Computed values

## 4H-carborundum, pair made of substitutional vanadium on the Si site and substitutional F on the C site, in its lowest form at each charge
DFT-HSE06 results
remark: not checked against measurements
relaxation volume (charge +2, Fermi level at the valence band top): 8.1 Å³
relaxation volume (charge +2, Fermi level at the conduction band bottom): 8.8 Å³
slope of the formation energy with tensile biaxial strain in the (001) plane (charge +2, Fermi level at the valence band top): -298 meV/%
slope of the formation energy with tensile strain under uniaxial stress along [100] (charge +2, Fermi level at the valence band top, minimum over orientations): -120 meV/%
slope of the formation energy with tensile strain under uniaxial stress along [100] (charge +2, Fermi level at the valence band top, maximum over orientations): -117 meV/%

## Cl on PtSi(011) (b < a < c), Si-terminated and precovered with 10.1 Si adatoms/nm², 1.58 nm² cell
rev-vdW-DF2 results
net Bader charge on the adsorbate: -0.74 e
work function change on adsorption: 0.23 eV
highest harmonic wavenumber of the adsorbate: 314 cm-1

## Si0.5Ge0.5(100), with OH on each dimer's Si and H on its Ge, on alternate sides of the row, surface O atom (bonded to Si, and to Ti of the adsorbate; level with the adsorbate-free surface's top heavy atom) beside the adsorbed product of the step O-H* + Ti(NMe2)4 → O-Ti(NMe2)3* + HNMe2, coverage 0.82 per nm²
r²SCAN+rVV10 results
remark: one random arrangement of the alloy; the product may have lower forms
bond length O-Si: 1.61 Å
bond length O-Ti (to the adsorbate): 1.87 Å

## the reaction Mo(CH2CHCHCH2)3* → Mo(CH2CHCHCH2)2(CH2CHCHCH)* + H* on Mo(110) precovered with 11.4 O per nm², 1.75 nm² cell
harmonic transition-state theory on RPBE//rev-vdW-DF2 results
remark: the layer has a lower arrangement that the search missed; a lower path may have been missed; may be too fast, as any rise to the separated fragments isn't counted
log10 of the forward rate constant in s⁻¹ (200 °C): 5.3
log10 of the forward rate constant in s⁻¹ (300 °C): 6.7
log10 of the forward rate constant in s⁻¹ (400 °C): 7.7

## vapor-phase conversion of MoH₃Cl₂ and BH₃ into MoH₄Cl and BH₂Cl by exchange of ligands
PW6B95-D3(BJ)//ωB97X-D3(BJ) results
remark: not checked against measurements
reaction enthalpy at 298 K: 56.1 kJ/mol

## the aqueous cleavage of the Si-O bond of SiF3-OAl(OH)3⁻ (a cluster model of a silicate of Al) by water (helped by H3PO4), 3 further explicit waters, etchant at 1 mol/L, associative path
ωB97M-V/SMD//B3LYP-D4 results
remark: this method missed its lab check; the vibrations don't confirm a saddle; includes the metal's uptake of water; the metal may hold too few waters; forms with a further bridge, which can be much lower, were left out
electronic energy of the fifth transition state relative to the separated reactants (Si-O breaks): -62.6 kJ/mol

## unsupported (001) nanosheet of 5 cation layers taken from the θ polymorph of Al₂O₃ (C2/m), indexed on a 11.8 × 2.9 × 5.6 Å cell, bare
HSE06 on r²SCAN+rVV10 geometries results
remark: this method missed its lab check; the k-mesh can miss a band edge
ionisation energy (from the bulk band edge, face with the higher vacuum level): 10.96 eV

## monolayer NbOCl₂ in the NbOI₂ structure, at -1% biaxial strain, uniform polarization reversal at fixed lattice, s is the path length over all atoms
r²SCAN+rVV10 results
remark: not checked against measurements
energy relative to the start at s = 0.03 Å: 1.4 meV per 8-atom cell
energy relative to the start at s = 0.07 Å: 4.0 meV per 8-atom cell
energy relative to the start at s = 0.11 Å: 5.7 meV per 8-atom cell
energy relative to the start at s = 0.27 Å: 0.7 meV per 8-atom cell
energy relative to the start at s = 0.42 Å: 4.9 meV per 8-atom cell

## zircon-type hafnium(IV) silicate, pair made of substitutional Y on the Hf site and substitutional F on the O site, in its lowest form at each charge
DFT-HSE06 results
remark: not checked against measurements
relaxation volume (charge 0): 8.7 Å³
slope of the formation energy with tensile biaxial strain in the (001) plane (charge 0): -154 meV/%
slope of the formation energy with tensile strain under uniaxial stress along [100] (charge 0, minimum over orientations): -89 meV/%
slope of the formation energy with tensile strain under uniaxial stress along [100] (charge 0, maximum over orientations): -57 meV/%

## individual B atom on a defect-free, free-standing trigonal prismatic (1H) WS₂ monolayer
transition-state theory on r²SCAN+rVV10 results
remark: not checked against measurements; bonds of the sheet break open; only between two bound sites, not for getting free; rough, by a factor of ten or more; no tunnelling
log10 of the rate of crossing the barrier through the sheet in s⁻¹ (from where it lands, 25 °C): 4.9
log10 of the prefactor for crossing the barrier through the sheet in s⁻¹ (from where it lands, 25 °C): 13.2
log10 of the rate of crossing the barrier through the sheet in s⁻¹ (from where it lands, 400 °C): 9.4
log10 of the prefactor for crossing the barrier through the sheet in s⁻¹ (from where it lands, 400 °C): 13.1

## wurtzite gallium mononitride (P6₃mc), substitutional Ru on the Ga site, charge -1, spin 2, about Cs symmetry, nucleus: Ga with 4 N at 1.95 Å, 5.22 Å from the atom with the most spin
r²SCAN on HSE06 geometries results
remark: the ground state is unsure
quadrupole coupling eQVzz/h of ⁶⁹Ga: -0.48 MHz
net spin on the atom (in its Voronoi cell): 0.003 electrons

## hafnium zirconate (HfZrO₄) (Pc), pair made of a Hf monovacancy and substitutional Si on the Hf site, polar orthorhombic phase, Hf and Zr in alternate (001) planes, charge -4, C1 symmetry
DFT-r2SCAN results
bond length Si-O (the shortest at the defect): 1.582 Å
net spin moment: 0 μB

## amorphous InGaZnO₄, O atom (of those within 4 Å) whose 1s level changes most at an O vacancy (charge +2)
LAK on r²SCAN geometries results
remark: such values missed their lab check; a learned potential made the glass; some sites include a lasting rearrangement of the glass
size of the quadrupole coupling C_Q of ¹⁷O (mean over 71 sites): 3.49 MHz
size of the quadrupole coupling C_Q of ¹⁷O (lowest of 71 sites): 0.96 MHz
size of the quadrupole coupling C_Q of ¹⁷O (highest of 71 sites): 6.54 MHz
scatter (1σ) of the size of the quadrupole coupling C_Q of ¹⁷O (over 71 sites): 1.34 MHz
size of the quadrupole coupling C_Q of ¹⁷O (mean over the 5 sites where it's bonded to 2 In and 1 Ga): 4.44 MHz

## BH₃* → BH₂* + H* on Rh(211) at an hfac precoverage of 1.7 nm⁻², 1.78 nm² cell, hfac: hexafluoroacetylacetonate
harmonic transition-state theory on optB88-vdW//rev-vdW-DF2 results
remark: the same calculation in rev-vdW-DF2 missed its lab check on clean surfaces' barriers; the layer has a lower arrangement that the search missed; the search may have missed a lower arrangement of the layer
log10 of the forward rate constant in s⁻¹ (200 °C): 11.8
log10 of the forward rate constant in s⁻¹ (300 °C): 12.2
log10 of the forward rate constant in s⁻¹ (400 °C): 12.5
log10 of the backward rate constant in s⁻¹ (300 °C, per site at unit coverages): 8.4

## aqueous conversion of [Y(C2H3O2)2(H2O)5]⁺ (tricapped trigonal prismatic, singlet, ligand bound by 4 carboxyl O) to [Y(C2H3O2)2(H2O)7]⁺ (tricapped trigonal prismatic, singlet, ligand bound by 2 carboxyl O), balanced by liquid water; ligand, in any protonation state: acetate
r²SCAN-D4/SMD//B3LYP-D4 with no outer waters results
remark: not checked against measurements
standard Gibbs energy change at 25 °C: 21.9 kJ/mol

## B on Si's site near the interface of SiO2 on Si(001) (model 3), 7.7 Å into the Si from interface 1
DFT-r2SCAN results
remark: one site in one model; shallow levels aren't counted
stable charge across the gap of Si: -1 e

## rutile titanium(IV) oxide (P4₂/mnm), pair made of a H interstitial and substitutional Ga on the Ti site, charge -1, spin 1/2, about C1 symmetry, nucleus: Ti with 6 O at 1.86 to 2.05 Å, 2.88 Å from the atom with the most spin
DD-PBE0 on HSE06 geometries results
remark: not checked against measurements
quadrupole coupling eQVzz/h of ⁴⁷Ti: 21.3 MHz

## amorphous SiO₂ surface with an OH density of 4.1 nm⁻², reaction O-H* + O-VO(OiPr)2* → (O)2VO(OiPr)* + iPrOH (later ligand exchange; following O-H* + VO(OiPr)3 → O-VO(OiPr)2* + iPrOH; the grafted V is bonded to one O of the surface), 1.45 nm² cell
rev-vdW-DF2//r²SCAN+rVV10 results
remark: r2SCAN+rVV10 missed its lab check on barriers; one patch of a glass that a learned potential made
activation barrier: 0.72 eV
reverse barrier (from the adsorbed products): 0.16 eV
overall barrier (largest rise from any state to a later one, desorption included): 1.16 eV

## monoclinic zirconium(IV) oxide, substitutional Tc on the Zr site, charge -3, spin 1, about C1 symmetry, nucleus: Zr with 7 O at 2.05 to 2.29 Å, 3.19 Å from the atom with the most spin
DFT-HSE06 results
remark: hardly checked against measurements for such a metal; this charge is never the stable one; the ground state is unsure; the isotropic part is numerically unsure by about 3 MHz; the isotropic part lacks core polarization
isotropic ⁹¹Zr hyperfine coupling a: -5.96 MHz

## cubic cadmium(II) telluride, Ar interstitial
DD-RSH-CAM results
remark: a lower state may be missing; this method missed its lab check
only stable charge: 0.00 e

## CH₃CH₂O* on Ru(0001) bearing 1.9 pre-adsorbed 1,3-cyclohexadiene (chd) molecules per nm², 1.59 nm² cell, chd: 1,3-cyclohexadiene
RPBE//rev-vdW-DF2 results
remark: the same calculation in rev-vdW-DF2 missed its lab check on clean surfaces; the clean surface's cell may differ in width
change in adsorption energy from the clean surface (positive if weaker): 0.27 eV

## hafnium(IV) carbide (HfC) (Fm-3m), vacancy-assisted Mn migration, on C's site, paired with a vacancy of C
RPBE on r²SCAN geometries results
remark: not checked against measurements
solute-vacancy binding energy (positive if they attract): 0.25 eV

## amorphous In-Zn oxide (In:Zn = 5:1), In atom (bonded to 5 O; 3.31 Å from the defect) at an O vacancy holding two H (charge 0; as two H on metals; the missing O was bonded to 2 In and 1 Zn; nearest metals Zn at 1.9 Å, In at 2.2 Å, In at 2.4 Å, Zn at 3.2 Å and In at 3.4 Å)
LAK on r²SCAN geometries results
remark: such values missed their lab check, which had only other elements; a learned potential made the glass; the structure isn't a minimum in HSE06; the sign means little, as η is near 1
quadrupole coupling C_Q of ¹¹⁵In: -194 MHz

## AlCpI2 adsorbed on Al-terminated Ni2Al3(10-11)
rev-vdW-DF2 results
remark: an adsorbate's ring lies on the surface, and has nearly left its metal; some starts fell apart, so it may be short-lived
zero-point energy change on adsorption: -0.05 eV
net Bader charge on the adsorbate: -2.29 e
work function change on adsorption (one adsorbate per 1.21 nm²): 0.08 eV
highest harmonic wavenumber of the adsorbate: 3086 cm-1